Calculated properties

Al vacancy near the heterointerface of Al0.5Ga0.5N grown pseudomorphically on GaN(0001), in Al0.5Ga0.5N, 4.1 Å from interface 1 (GaN (0001), Ga face, against Al0.5Ga0.5N), 4 N first neighbours / HSE06 (remark: one site in one model; the defect moves or rebonds away from this site; not converged with the cell's size; a broken-symmetry spin state; this method missed its lab check) / effective U for charge state +2 -0.30 eV
an O vacancy near the interface of ZrO2/SiO2 on Si(001), 0.4 Å into the amorphous SiO2 from interface 3, the second interface of SiO2 with ZrO2, at a site bonded to 1 Si + 2 Zr / HISS (remark: one site in one model; not converged with the cell's size; the same calculation in HSE06 missed its lab check) / effective U for charge state +1 -1.76 eV